First-principles data

* a-InGaZnO4 obtained at a quenching rate of 3 K ps⁻¹, O atom (bonded to 2 Ga and 1 Zn; 3.15 Å from the defect) at an O vacancy (charge +2; the missing O was bonded to 1 In, 1 Ga and 1 Zn; nearest metals Zn at 2.3 Å, Zn at 2.8 Å, Ga at 3.0 Å, Ga at 3.0 Å and In at 3.2 Å): r2SCAN (remark: not checked against measurements; a learned potential made the glass; without the cell's charged background, about 0.2 eV higher per unit of positive charge; with the core hole its sign may differ) O 1s binding energy shift without final-state effects, relative to the O average in the defect-free film -0.44 eV, O 1s binding energy shift without final-state effects, relative to the same atom in the absence of the defect -0.04 eV
* an isolated pair of neutral Rh and Cs atoms, lowest electronic state found, relative to the separate atoms: scalar-relativistic r²SCAN (remark: not checked against measurements) energy relative to the separated atoms at R = 0.8 Å 680.0 eV, energy relative to the separated atoms at R = 0.9 Å 432.3 eV, energy relative to the separated atoms at R = 1 Å 272.9 eV, energy relative to the separated atoms at R = 1.1 Å 171.3 eV, energy relative to the separated atoms at R = 1.2 Å 107.3 eV, energy relative to the separated atoms at R = 1.3 Å 67.14 eV
* a-In-Zn-O (cation ratio In:Zn = 1:2), O atom (bonded to 2 In and 2 Zn; 2.60 Å from the defect) at an O vacancy holding two H (charge 0; as two H on metals; the missing O was bonded to 4 In; nearest metals In at 2.3 Å, In at 2.6 Å, In at 2.6 Å, In at 2.8 Å and Zn at 3.0 Å): LAK on r²SCAN geometries (remark: such values missed their lab check; a learned potential made the glass; the sign means little, as η is near 1) ¹⁷O C_Q -2.43 MHz
* Al7BN8 [Cm], H on N's site, an ordered alloy, on the 2a site with 1 B + 3 Al neighbours at a mean 1.83 Å: DD-RSH-CAM E(2+/0) - E_VBM 3.51 eV, E_CBM - E(2+/0) 2.40 eV
* cubic iridium [No. 225], interstitial helium, at 1 bar He, assuming no compound formation: r2SCAN (remark: not checked against measurements) log₁₀ solubility of He (He/host atomic ratio) at 100 °C -95.7, log₁₀ solubility of He (He/host atomic ratio) at 400 °C -55.3, log₁₀ solubility of He (He/host atomic ratio) at 800 °C -36.5
* gaseous ZnH(SH): PBE0-D3(BJ) interatomic distance between the central zinc atom and the hydrogen atom of the ligand 1.514 Å, interatomic distance between the central zinc atom and the sulfur atom of the ligand 2.155 Å, intrinsic atomic orbital (IAO) charge of the central Zn atom 1.11 e, central-atom Zn charge from Bader charge analysis 0.79 e
* hexagonal titanium [No. 194], [1-100]-oriented open step edge on the (0001) face, non-reconstructed (11-24) vicinal with single-height steps separating terraces of width 2.9 Å, per-step average over the alternating pair: LDA on rescaled PBEsol geometries (remark: the same calculation in r2SCAN+rVV10 missed its lab check) formation energy per step-edge period 705 meV, formation energy per unit length of step edge 142.1 meV/Å
* wurtzite-structure GaN with 16.7% of its cation sites occupied by Sb, zero pressure, one Ga40Sb8N48 SQS: HSE06 (remark: not checked against measurements) open-circuit LA velocity along c, vL^D 7.04 km s⁻¹
* a-In–Ga–Zn–O with cation ratio In:Ga:Zn = 1:3:2, O atom (neighbours Ga at 1.82 Å (which has 4 O), Ga at 1.83 Å (4 O), Zn at 1.97 Å (4 O)), pristine, quenched model 5: LAK ΔSCF on r²SCAN geometries (remark: not checked against measurements; a learned potential made the glass) core-electron binding energy shift ΔCEBE of O 1s from the O mean in the defect-free film 0.36 eV
* the gas-phase dissociative ionization e⁻ + IrS2 → IrS + S⁺ + 2 e⁻: B2GP-PLYP-D3(BJ)//ωB97X-D3(BJ) (remark: not checked against measurements) thermochemical threshold Eth(0 K) 14.42 eV
* the gas-phase dissociative ionization e⁻ + Si(CH2Ph)Cl3 → SiCl3 + CH2Ph⁺ + 2 e⁻: r²SCAN-D4//ωB97X-D3(BJ) (remark: not checked against measurements) thermochemical threshold Eth(0 K) 10.44 eV
* antiparallel bilayer of GaS in AbbA BaaB stacking, sites labeled bottom to top, uppercase for anions and lowercase for cations: HSE06 on r²SCAN+rVV10 geometries (remark: not checked against measurements) computed Eg 2.84 eV
* Na + Rh system (two neutral atoms in free space), lowest electronic state found, positive when Rh carries the partial positive charge: scalar-relativistic r²SCAN electric dipole moment μ(r = 1.8 Å) -3.63 D, electric dipole moment μ(r = 2 Å) -3.80 D, electric dipole moment μ(r = 2.2 Å) -4.04 D, electric dipole moment μ(r = 2.4 Å) -4.41 D
* reaction Mo(CH2CHCH2)Cp(CO)2(g) + 14/3 O3(g) → Mo(s) + 6 CO2(g) + 4 CO(g) + 5 H2(g): ωB97M(2) with measured sublimation enthalpies (remark: the same calculation in ωB97M-V missed its lab check) ΔH(298 K) of reaction -35.38 eV
* Si(110) slab with H atoms on the remaining surface sites, band of the twist of SiH2 bonded to Cl and Ge (one mode per cell) at the reacting site before the step SiH2Cl* → SiH* + HCl(g) (at two bonded surface atoms (Ge-SiH2Cl and Ge-H)), cell area 1.3 nm²: PBEsol (remark: not checked against measurements; rough, from few k-points) IR band intensity per simulation cell (sum over both field directions parallel to the surface) 11 km/mol
* reaction 3 Mo(C6H6)2(g) + 1/3 Si3H8(g) → Mo3Si(s) + 6 C6H6(g) + 4/3 H2(g): ωB97M(2) with measured sublimation enthalpies and rev-vdW-DF2's formation energy of the solid (remark: the same calculation in ωB97M-V missed its lab check) ΔH(298 K) of reaction -5.38 eV